Within r2SCAN+rVV10, a surface Si atom (bonded to O and 2 Si, and to O of the adsorbate; 1.4 Å below the adsorbate-free surface's top heavy atom) beside reacted HCHO (inserted into a surface Si-Si bond) on silicon (100) surface (2×1) whose dimers each carry one hydrogen atom and one OH group, with all the groups on the same side of the row (coverage 0.85 × 10¹⁴ cm⁻²) (remark: the surface is metastable, as it has a lower form; other products may be lower) is found to have a r(Si-O) of 1.65 Å, a d_min(Si–Si) of 2.34 Å, a largest bond length d(Si–Si) of 2.37 Å and a substrate–adsorbate bond distance d(Si–O) of 1.64 Å.
A Si atom (bonded to O and 3 C) of intact adsorbed SiMe3(OMe) on bare cubic TaN(100), distorted (coverage 0.65 per nm²) was studied in r2SCAN+rVV10 (remark: the thin slab distorts; the surface is metastable, as it has a lower form; at best metastable, as a reacted form is lower), where its r(Si-O) equals 1.71 Å, its shortest Si–C bond equals 1.86 Å, its max. Si-C bond distance equals 1.87 Å and its vertical distance above the highest heavy atom of the adsorbate-free surface equals 2.8 Å.